A metal with a share of the trapped electrons at an O vacancy holding one H (charge -1; with two electrons trapped on metals) in amorphous indium gallium zinc oxide with an atomic ratio of In:Ga:Zn = 1:1:2 was studied in r2SCAN ΔSCF (remark: not checked against measurements; a learned potential made the glass; most sites may ionize in a larger cell; some sites include a lasting rearrangement of the glass; most sites are probably less stable than at charge +1), where its 1-standard-deviation spread of the Zn 2p XPS chemical shift over the 14 sites at which that atom is zinc equals 0.27 eV. Within HSE06 ΔSCF on r2SCAN geometries, the metal atom (of those within 4 Å) whose 1s level changes most at interstitial H (charge +1) in a-In-Zn-O (cation ratio In:Zn = 1:2) (remark: not checked against measurements; a learned potential made the glass; some sites aren't minima in HSE06; some sites include a lasting rearrangement of the glass) is found to have a 1-standard-deviation spread of the Zn 2p XPS chemical shift over the 21 sites at which that atom is zinc of 0.24 eV. The metal atom (of those within 4 Å) whose 1s level changes most at an O vacancy (charge +2) in amorphous In-Ga-Zn oxide (In:Ga:Zn = 1:2:1) was studied in HSE06 ΔSCF on r2SCAN geometries (remark: not checked against measurements; a learned potential made the glass; some sites include a lasting rearrangement of the glass), where its 1-standard-deviation spread of the Zn 2p XPS chemical shift over the 12 sites at which that atom is zinc equals 0.36 eV.